With DFT-r2SCAN, we obtain for ScZr (Pmma) a formation energy of 0.01 eV/atom.
Calculations on Rb$_{6}$CdO$_{4}$ (P6$_{3}$mc) with DFT-r2SCAN yield a formation energy of -1.18 eV/atom.
Calculations on cesium hexachlorobismuthate(III) (Fm$\bar{3}$m) with r²SCAN+rVV10 yield a formation energy of -1.88 eV/atom.
Calculations on SrRh$_{2}$GeSi (I4mm) with DFT-PBEsol yield a formation energy of -0.89 eV/atom.